{"compound": "Ti3Nb2Mn6Sn", "space_group": "#164", "method": "DFT-r2SCAN", "formation energy [eV per atom]": -0.09}
{"compound": "ZnCo2HfO6", "space_group": "#12", "method": "r2SCAN+U", "formation energy [eV per atom]": -1.88}
{"compound": "Cd2CoO4", "space_group": "#227", "method": "r2SCAN+U", "formation energy [eV per atom]": -1.05}
{"compound": "silver indium selenide", "space_group": "#156", "method": "r2SCAN+rVV10", "formation energy [eV per atom]": -0.46, "experiment": "AgInSe2 (I-42d): formation enthalpy -241.8 kJ/mol"}
{"compound": "V2ZnSn2", "space_group": "I4/mmm", "method": "DFT-r2SCAN", "formation energy [eV per atom]": 0.04}
{"compound": "LaMg2AsS5", "space_group": "P-1", "method": "r2SCAN+rVV10", "formation energy [eV per atom]": -1.46}
{"compound": "ordered Sn0.5Ge0.5O2", "space_group": "#13", "method": "r2SCAN+rVV10", "formation energy [eV per atom]": -1.88}
{"compound": "FePd2Se2", "space_group": "Ibam", "method": "OFR2", "formation energy [eV per atom]": -0.27}
{"compound": "Sc3Sn4B", "space_group": "P-1", "method": "DFT-r2SCAN", "formation energy [eV per atom]": -0.50}
{"compound": "boron", "space_group": "#12", "system": "NSP calculation", "method": "DFT-r2SCAN", "formation energy [eV per atom]": 0.09, "experiment": "B (amorphous): formation enthalpy 0.9 kcal/mol (298 K, relative to crystalline beta boron)"}
{"compound": "MgPdBi2", "space_group": "#156", "method": "r2SCAN+rVV10", "formation energy [eV per atom]": -0.31}
{"compound": "Cu2MoO5", "space_group": "#88", "method": "r2SCANh", "formation energy [eV per atom]": -1.39}
{"compound": "Ba3Ni2SeO9", "space_group": "#156", "method": "r2SCAN+U", "formation energy [eV per atom]": -1.93}
{"compound": "La2PdIrO6", "space_group": "#14", "method": "DFT-r2SCAN", "formation energy [eV per atom]": -2.21}
{"compound": "Sr2LaSi", "space_group": "P4/nmm", "method": "DFT-r2SCAN", "formation energy [eV per atom]": -0.28}
{"compound": "SrSn2Sb2As4", "space_group": "#164", "method": "DFT-r2SCAN", "formation energy [eV per atom]": -0.34}
{"compound": "CrCo3P2", "space_group": "#11", "method": "DFT-r2SCAN", "formation energy [eV per atom]": -0.51}
{"compound": "PbAlF7", "space_group": "#74", "method": "DFT-r2SCAN", "formation energy [eV per atom]": -2.82}
{"compound": "Sc2Br3", "space_group": "#12", "method": "DFT-r2SCAN", "formation energy [eV per atom]": -1.63}
{"compound": "Y3TiPd4Sb4", "space_group": "#215", "method": "DFT-r2SCAN", "formation energy [eV per atom]": -1.05}
{"compound": "CaHf5Pd", "space_group": "#139", "method": "DFT-r2SCAN", "formation energy [eV per atom]": -0.17}
{"compound": "KSmAg6Sc3NbO12", "space_group": "P312", "method": "DFT-r2SCAN", "formation energy [eV per atom]": -2.20}
{"compound": "Ca3AlN3", "space_group": "#123", "method": "DFT-r2SCAN", "formation energy [eV per atom]": -0.94}
{"compound": "Cs3Ca7Cl2F15", "space_group": "Cmcm", "system": "no spin", "method": "DFT-r2SCAN", "formation energy [eV per atom]": -3.83}
{"compound": "Co3C2", "space_group": "#164", "method": "DFT-r2SCAN", "formation energy [eV per atom]": 0.04}
{"compound": "Sc2TiAl", "space_group": "#139", "method": "DFT-r2SCAN", "formation energy [eV per atom]": -0.22}
{"compound": "Sr5V6O18", "space_group": "#7", "method": "DFT-r2SCAN", "formation energy [eV per atom]": -2.89}
{"compound": "CuPdO2", "space_group": "#69", "method": "r2SCAN+U", "formation energy [eV per atom]": -0.75}
{"compound": "Ta11Au2C9", "space_group": "#160", "method": "DFT-r2SCAN", "formation energy [eV per atom]": -0.64}
{"compound": "CrWN2", "space_group": "#166", "method": "DFT-r2SCAN", "formation energy [eV per atom]": -0.31}
{"compound": "ordered Ge0.4Si0.6Se", "space_group": "#71", "method": "r2SCAN+rVV10", "formation energy [eV per atom]": -0.10}
{"compound": "Y4O5", "space_group": "#2", "method": "DFT-r2SCAN", "formation energy [eV per atom]": -3.52}